Simulation summary

Formula, Space group, Case, Method, Remark, Result
Ti4AuC2Sb, No. 187, -, PBEsol, -, volume 14.0 Å³ per atom
ordered ScIn0.5Ga0.5O3, No. 164, uniaxially strained by -3% along [0001], HSE06, -, volume 12.0 Å³ per atom
La3YIn4S12, No. 6, -, PBEsol, -, volume 22.4 Å³ per atom
ordered In0.25Ga0.75P0.5Sb0.5, No. 115, -, PBEsol, without LO-TO splitting, highest zone-center phonon frequency 322 cm⁻¹
Sc2InY2N5, No. 12, -, PBEsol, -, lowest optical phonon at the zone centre (negative if imaginary) 95.56 cm⁻¹
FeNi7, No. 225, -, PBEsol, -, volume 10.5 Å³ per atom
Zn8SO7, No. 156, -, PET-MAD-S 1.6 (machine-learned potential), -, energy of mixing from ZnO and ZnS in the P63mc structure 50.83 meV/atom
Ta4Nb4Ni3Pd, No. 107, -, MACE-MPA-0 (machine-learned potential), -, transverse speed of sound in a polycrystal 2.424 km/s; elastic Debye temperature 321.1 K
ordered SrTa0.5Nb0.5F7, No. 6, +1.5% equibiaxial strain in (001), HSE06, -, theoretical smallest direct gap 6.988 eV
KRuO3, No. 123, -, r2SCAN-L, -, density of states within about 0.2 eV of the Fermi level 0.833 states/eV per atom
NbPt3, No. 221, +1% equibiaxial strain in (001), PBEsol, -, lowest optical phonon at the zone centre (negative if imaginary) 99.10 cm⁻¹
ordered Hf0.5Zr0.5Au, No. 99, -, PBEsol, -, elastic Debye temperature 267.8 K
Mo3Cu, No. 10, -, r²SCAN, -, mean distance from the Cu site to its 14 nearest neighbours 2.851 Å
LaAg2GeSi, No. 107, +2.4% equibiaxial strain in (001), PBEsol, -, volume 20.1 Å³ per atom
ordered Cd0.25Zn0.75S0.25Te0.75, No. 160, -, r2SCAN+D3(BJ)-ATM, -, volume 27.3 Å³ per atom
NaYS2, No. 164, -, HSE06, -, density 3.159 g/cm³; mean distance to the nearest neighbour 2.800 Å; lattice constant a 3.921 Å; lattice constant c 6.949 Å; mean distance from the Na site to its 6 nearest neighbours 2.973 Å